[DFT (r2SCAN)] a-InGaZnO4 (cooling rate 270 K/ps), O atom (bonded to 2 In, 1 Ga and 1 Zn; 2.82 Å from the defect) at an O vacancy holding two H (charge +2; as one H on metal and a hydroxyl; the missing O was bonded to 2 Ga and 1 Zn; nearest metals Ga at 1.8 Å, Zn at 1.9 Å, Ga at 2.4 Å, In at 2.8 Å and Zn at 3.6 Å) (remark: not checked against measurements; a learned potential made the glass; includes a lasting rearrangement of the glass; without the cell's charged background, about 0.2 eV higher per unit of positive charge; with the core hole its sign may differ): initial-state O 1s binding-energy shift (relative to its element's mean in the defect-free film) = 0.96 eV, initial-state O 1s binding-energy shift (relative to the same atom without the defect) = 0.73 eV
[transition-state theory on optB88-vdW//r2SCAN+rVV10] clean Ru(0001) surface, reaction [C6H13S]* + HfCp(NMe2)3 → NMe2* + [C6H13S]Hf(C5H5)(NMe2)2 (HfCp(NMe2)3 = (cyclopentadienyl)tris(dimethylamido)hafnium) at a full inhibitor layer of hexanethiol (bound by HexSH → C6H13S* + ½ H2; 5.7 per nm²), 1.57 nm² supercell, gas pressure 10 Pa (remark: not checked against measurements; from a constrained structure, not a true saddle; the final products' energy is unknown; with estimated vibrations): log10 of the net rate per site in s⁻¹, ignoring competing reactions (150 °C) = -115.4, log10 of the net rate per site in s⁻¹, ignoring competing reactions (250 °C) = -94.7, log10 of the net rate per site in s⁻¹, ignoring competing reactions (350 °C) = -80.6
[transition-state theory on r2SCAN+rVV10] non-crystalline Si3N4, one He atom, at the migration bottleneck of one glass model, inside a ring with 4 Si and 4 N members, centred 1.39 Å from the nearest atom before gas insertion, tightest contact 2.04 Å from guest He to host N (remark: not checked against measurements; a learned potential made the glass; uncertain by an order of magnitude or more; a real film may be far more permeable): log10 of the permeability in mol/(m s Pa) (that cell's, dilute gas, 25 °C) = -51.8, log10 of the permeability in mol/(m s Pa) (that cell's, dilute gas, 200 °C) = -37.7, log10 of the permeability in mol/(m s Pa) (that cell's, dilute gas, 400 °C) = -30.5, log10 of the permeability in mol/(m s Pa) (that cell's, dilute gas, 900 °C) = -23.3
[rev-vdW-DF2] B-doped stepped Ir(211) (one dopant atom on the Ir site 4.6 Å below the surface), off-site relaxation of B: height of B above the clean surface's top atoms = -5.59 Å, displacement of B from the lattice site = 1.21 Å, distance from B to the nearest Ir = 2.07 Å, Bader charge of B = 0.42 e, largest displacement of a host atom = 0.06 Å
[PBE0-D3(BJ)//ωB97X-D3(BJ)] gas-phase dissociative ionization e⁻ + Hf(OEt) → Hf + OEt⁺ (rearranged) + 2 e⁻ (remark: not checked against measurements; an atom's spin-orbit lowering may be too small): thermochemical threshold energy at 0 K = 11.47 eV
[optB88-vdW//rev-vdW-DF2] SiF2I adsorbed on Co/Si-terminated CoSi(100) (remark: the same calculation in rev-vdW-DF2 missed its lab check): formation energy (against HF(g), SiH4(g), HI(g) and H2(g)) = -5.10 eV
[transition-state theory on r2SCAN+rVV10 (no better than guessing on published processes)] bare Si0.5Ge0.5(100), with buckled dimers (p(2×2)) versus amorphous SiO2 with 4.1 OH per nm², initial uptake of GeCl4 with no inhibitor, P_prec = 10 Pa (remark: this method missed its lab check on sticking probabilities; first steps on ideal surfaces, not a film's selectivity; one patch of a glass that a learned potential made; the reference surface relaxed to a lower form; the slab has a lower form; this approach missed its lab check on selectivity; uptake on SiO2 may be too high): log10 of the uptake rate on bare SiGe over that on SiO2 (400 °C) = 5.3, log10 of the uptake rate on bare SiGe over that on SiO2 (500 °C) = 4.8, log10 of the uptake rate on bare SiGe over that on SiO2 (600 °C) = 4.3
[DFT (r2SCAN)] α-quartz SiO2, Tc_Si defect, lowest-energy configuration for each charge state (remark: the supercell may bias an open shell's anisotropy; not checked against measurements): slope of the formation energy with tensile biaxial strain in the (001) plane (charge +1, Fermi level at the valence band top) = -5 meV/%, slope of the formation energy with tensile strain under uniaxial stress along [100] (charge +1, Fermi level at the valence band top, minimum over orientations) = -10 meV/%, slope of the formation energy with tensile strain under uniaxial stress along [100] (charge +1, Fermi level at the valence band top, maximum over orientations) = 13 meV/%
[rev-vdW-DF2 with spin-orbit coupling] AbC/AcB structure of antiparallel (AP) bilayer PtS2, under -2% biaxial strain, stacking listed bottom to top, anions in uppercase (remark: not checked against measurements): calculated band gap = 1.08 eV
[DD-PBE0 on HSE06 geometries] alpha-GaN, N_Ga defect, charge +3, spin 1/2, about Cs symmetry, nucleus: Ga with 4 N at 1.94 to 1.96 Å, 4.73 Å from the atom with the most spin, mean of 2 alike (remark: the sign means little, as η is near 1): quadrupole coupling eQVzz/h of ⁶⁹Ga = -4.29 MHz
[r2SCAN + T-matrix and Boltzmann transport] zinc-blende BN, Zr_B defect, +1 charge state, 1 × 10²⁰ defects per cm³, at 300 K within the relaxation time approximation, excluding scattering by free carriers (remark: this method missed its lab check on dopants that give free carriers; the defect's scattering is probably a little low): phonon frequency (below which 50% of the heat is carried) = 12 THz, phonon mean free path (below which 50% of the heat is carried) = 74 nm
[RPBE at r2SCAN's lattice] HfZrO4 (Pc), interstitial H next to interstitial O, polar orthorhombic phase, Hf and Zr in alternate (001) planes, charge -3, C1 symmetry, local vibrational mode: the highest of 4: harmonic wavenumber (96-site cell, one k-point) = 1657 cm-1
[r2SCAN with HSE06 band edges] B-Ta2O5, As_Ta defect (remark: such peaks were too low in GaN): emission peak if radiative (hole capture at charge -2) = 1.74 eV
[HSE06//r2SCAN+rVV10] Cl-terminated Si(111) (one Cl per top Si atom) with 10.4 Cl per nm² additionally adsorbed, removal of one surface atom as SiCl4(g), A = 1.15 nm² per surface cell (remark: not checked against measurements; a rebuilt layer, which a real surface needn't reach; an upper bound): removal energy (at the easiest site found, with any ligands taken from the surface) = 3.27 eV
[r2SCAN + Boltzmann transport] CsCl-type RuAl(110) under a thin melt-quenched SiOCH layer, layer of 57 atoms per nm², mean of 2 samples, 101 Å² surface cell (remark: this method missed its lab check on pure metals; a learned potential made the layer): diffuseness 1 - p of electron scattering (share of drift momentum lost, 0 if specular) = 0.650, added resistivity times thickness per surface of a thick film (averaged over current directions) = 7.09 μΩ cm nm, added resistivity times thickness per surface of a thick film (current along [001]) = 3.29 μΩ cm nm, added resistivity times thickness per surface of a thick film (current along [1-10]) = 10.87 μΩ cm nm
[scalar-relativistic CCSD(T)] isolated system of one neutral magnesium atom and one neutral rhenium atom, lowest-energy electronic solution found, vs. two non-interacting atoms (remark: not checked against measurements; lacks spin-orbit coupling, which matters here): interaction energy (1.6 Å apart) = 10.74 eV, interaction energy (1.8 Å apart) = 5.576 eV, interaction energy (2 Å apart) = 2.999 eV, interaction energy (2.2 Å apart) = 1.555 eV